Simulation summary

Compound, Symmetry, System, Method, Remark, Result
4H-carborundum, P6_3mc, "O_i-As_Si complex, 4H polytype, charge +1, C1 symmetry", PBEsol at r2SCAN's lattice, -, bond length O-C (at the defect) 1.379 Å
OH-terminated α-cristobalite SiO2(101) bearing 4.9 single Si–OH groups per square nanometer, -, "O atom (in C5MoO5; bonded to C; accepting an H bond from O; one of 4 alike) of the adsorbed product of the step Mo(CO)6 → Mo(CO)5* + CO, coverage 0.61 per nm²", r2SCAN+rVV10, the product may have lower forms, bond length O-C 1.15 Å; hydrogen-bond length from H to its acceptor (accepted from O) 1.93 Å; height above the adsorbate-free surface's top heavy atom 1.5 Å
Ru(0001)-(2×2) with 0.25 ML of O in hcp sites, -, "O atom (in C8H10O2Ru; bonded to C, and to Ru of the surface; one of 2 alike) of the adsorbed product of the step Ru(dmbd)(CO)3 → Ru(dmbd)(CO)2* + CO* (dmbd = 2,3-dimethylbutadiene), coverage 0.99 per nm²", r2SCAN+rVV10, the product may have lower forms, bond length O-C 1.24 Å; bond length O-Ru (to the surface) 2.15 Å; height above the adsorbate-free surface's top heavy atom 0.9 Å
"hydroxylated monoclinic HfO2(-111), with 2.3 terminal OH and 2.3 bridging OH per nm²", -, "O atom (bonded to C, and to Hf of the surface; accepting an H bond from O) of intact adsorbed acetylacetone (enol), coverage 0.76 per nm²", r2SCAN+rVV10, "at best metastable, as a reacted form is lower; a bond of the surface opens", bond length O-C 1.34 Å; bond length O-Hf (to the surface) 2.09 Å; hydrogen-bond length from H to its acceptor (accepted from O) 1.73 Å; height above the adsorbate-free surface's top heavy atom 0.5 Å
"Si(100)-(2×1), with one Cl on each dimer atom", -, "O atom (in C4H12HfO4; bonded to C and Hf, and to Si of the surface; one of 2 alike) of reacted Hf(OMe)4 (turned into C4H12Cl2HfO4 (with Cl2 from the slab, on Si)), coverage 0.85 per nm²", r2SCAN+rVV10, other products may be lower, bond length O-C 1.46 Å; bond length O-Hf 2.41 Å; bond length O-Si (to the surface) 1.69 Å; height above the adsorbate-free surface's top heavy atom -0.2 Å